{"compound": "Pb2TiSnO6", "space_group": "P4/mmm", "method": "PBE", "remark": "doubtful", "m_e* [m_0]": 0.76}
{"compound": "Ga4SnSiO10", "space_group": "#38", "method": "r2SCAN", "m_e* [m_0]": 0.32}
{"compound": "CdZnTe2", "space_group": "#115", "method": "PBE", "m_e* [m_0]": 0.06}
{"compound": "TiWO5", "space_group": "#107", "method": "LDA", "remark": "doubtful", "m_e* [m_0]": 0.37}